r2SCAN-D4//ωB97X-D3(BJ) run on C6F5 + H⁻ channel of DEA to gaseous C6HF5, parent molecule: pentafluorobenzene (remark: not checked against measurements) finished: thermodynamic threshold energy at 0 K = 4.16 eV
r2SCAN run on amorphous phase of InGaZnO4 (270 K/ps quench), O atom (of a hydroxyl; neighbours Zn at 2.01 Å (which has 4 O), Zn at 2.06 Å (4 O), In at 2.34 Å (6 O); H at 0.968 Å; 0.97 Å from the defect) at interstitial H (charge -1; as a hydroxyl; nearest metals Zn at 2.6 Å, Zn at 2.7 Å, Zn at 2.8 Å, In at 2.9 Å and In at 3.3 Å) (remark: not checked against measurements; a learned potential made the glass; metals trap two of the electrons, and in HSE06 such forms are almost never as stable as charge +1; includes a lasting rearrangement of the glass; without the cell's charged background, about 0.2 eV higher per unit of positive charge; with the core hole its sign may differ) finished: initial-state O 1s core-level binding energy shift relative to the O average in the defect-free film = 0.75 eV, change in the atom's initial-state O 1s binding energy on introducing the defect = 0.80 eV
harmonic transition-state theory on r2SCAN+rVV10//rev-vdW-DF2 run on PO* dissociation to O* and P* on the Mo(321) surface (remark: the same calculation in rev-vdW-DF2 missed its lab check on barriers) finished: base-10 logarithm of the forward reaction rate constant in s⁻¹ at 200 °C = 12.5, base-10 logarithm of the forward reaction rate constant in s⁻¹ at 300 °C = 12.6, base-10 logarithm of the forward reaction rate constant in s⁻¹ at 400 °C = 12.6, log10 of the reverse rate constant in s⁻¹ at 300 °C, per site at unit coverages = -1.1
r2SCAN run on MnP-type NiSi [Pnma], Pt on Ni's site (remark: not checked against measurements) finished: lowest eigenvalue of the elastic dipole tensor (positive for lattice expansion) = 7.4 eV, intermediate eigenvalue of the elastic dipole tensor (positive for lattice expansion) = 8.0 eV, maximum eigenvalue of the elastic dipole tensor P_ij (positive = expansive) = 8.7 eV